Calculations on substitutional Ir (W site) at the 1/2⟨111⟩ dislocation of screw character in wolfram (W) (space group Im-3m) (1/2⟨111⟩ dislocation, line along ⟨111⟩, one defect every 8.2 Å along the dislocation) with DFT-PBEsol yield a distance from Ir to its nearest atom (at the core) of 2.67 Å, a Löwdin charge of Ir (at the core) of 0.26 e, a distance of its best site from the core's centre of 1.5 Å and an excess Voronoi volume of its best site in the clean core of 3.4 %.